Calculated properties

Sc4Mg3Zr (P4/mmm)
functional: r2SCAN meta-GGA
energy of formation: -0.02 eV per atom

CaLaNi2P2 (P-3m1, trigonal)
functional: r2SCAN meta-GGA
energy of formation: -1.16 eV per atom

C14H12O8S (P-1, triclinic)
functional: r2SCAN+rVV10
energy of formation: -0.39 eV per atom

Y5Rh4Pd (P4/mmm, tetragonal)
functional: r2SCAN meta-GGA
energy of formation: -0.88 eV per atom

Rb2PbP4O12 (I-4, tetragonal)
functional: r2SCAN meta-GGA
energy of formation: -2.33 eV per atom

Cr2CoIr (P4/mmm, tetragonal)
functional: r2SCAN meta-GGA
energy of formation: -0.02 eV per atom

Ba3CoTc2O9 (C2/m)
functional: r2SCAN+U
energy of formation: -2.39 eV per atom

CaVSbO6 (P-31c)
functional: r2SCAN meta-GGA
energy of formation: -2.36 eV per atom

ZrNb5 (Cmmm, orthorhombic)
functional: r2SCAN meta-GGA
energy of formation: 0.05 eV per atom

TaSe5 (Cmcm)
functional: r2SCAN+rVV10
energy of formation: -0.43 eV per atom

Er2Ni2Pb (Cmmm)
functional: r2SCAN meta-GGA
energy of formation: -0.56 eV per atom

Rb3CeBi2S6 (C2/m, monoclinic)
functional: r2SCAN+rVV10
energy of formation: -1.34 eV per atom